DFT results

With transition-state theory on HSE06-D3(BJ)//r²SCAN+rVV10, we obtain for the etch step (*CH2)(*O)2SiF + H(g) → (*CH2)(*O)SiHF + *O• (H• breaking the Si-O back bond, from the Si side; CH2 in place of one of the site's O neighbours) on α-cristobalite SiO2(101) surface with 4.9 single silanols/nm² (1.63 nm² surface cell) (remark: this method missed its lab check on barriers; a lower path may exist; semilocal DFT tends to lower or remove radicals' barriers; the saddle may be that of another motion) a log10(r/s⁻¹) for barrier crossing per vacant site from the gas at 1 Torr and 25 °C of -32.7, a log10(r/s⁻¹) for barrier crossing per vacant site from the gas at 1 Torr and 250 °C of -16.5 and a log10(r/s⁻¹) for barrier crossing per vacant site from the gas at 1 Torr and 600 °C of -8.0.